We ran r2SCAN meta-GGA on the H interstitial in Ta2NbC3 [Immm] and found that its binding energy E_b of one inserted H atom is -1.96 eV, its effective volume of one added hydrogen atom is 3.4 Å³ and its change in total cell magnetisation on addition of one hydrogen atom is 0.00 Bohr magnetons.
We ran r2SCAN meta-GGA on the H interstitial in Mg3FeO4 [Pm-3m] and found that its binding energy E_b of one inserted H atom is -2.58 eV, its effective volume of one added hydrogen atom is 5.3 Å³ and its change in total cell magnetisation on addition of one hydrogen atom is 1 Bohr magnetons.
We ran r2SCAN meta-GGA on interstitial H in Ti3NbN4 [I4/mmm] (remark: in a cell of 16 atoms) and found that its binding energy E_b of one inserted H atom is -2.25 eV and its effective volume of one added hydrogen atom is 4.5 Å³.
When interstitial H in Ir32ZnAl31 [Im-3m] is calculated with r2SCAN meta-GGA, the binding energy E_b of one inserted H atom is -1.58 eV, the effective volume of one added hydrogen atom is 4.6 Å³ and the change in total cell magnetisation on addition of one hydrogen atom is 0.00 Bohr magnetons.
We ran r2SCAN meta-GGA on the H interstitial in BaSi2O5 [P3_121] and found that its binding energy E_b of one inserted H atom is -2.44 eV, its effective volume of one added hydrogen atom is 2.1 Å³ and its change in total cell magnetisation on addition of one hydrogen atom is 1 Bohr magnetons.
When the H interstitial in Mg6Nb21C26 [Fm-3m] is calculated with DFT-LDA, the binding energy E_b of one inserted H atom is 1.65 eV, the effective volume of one added hydrogen atom is -1.8 Å³ and the change in total cell magnetisation on addition of one hydrogen atom is 0.00 Bohr magnetons.
We ran r2SCAN meta-GGA on the H interstitial in Hf2NbC2 [C2/c] and found that its binding energy E_b of one inserted H atom is 0.66 eV, its effective volume of one added hydrogen atom is -0.2 Å³ and its change in total cell magnetisation on addition of one hydrogen atom is 0.00 Bohr magnetons.
We ran r2SCAN meta-GGA on interstitial H in Th3Pt3Sb4 [I-43d] and found that its binding energy E_b of one inserted H atom is -1.21 eV, its effective volume of one added hydrogen atom is 4.7 Å³ and its change in total cell magnetisation on addition of one hydrogen atom is 0.00 Bohr magnetons.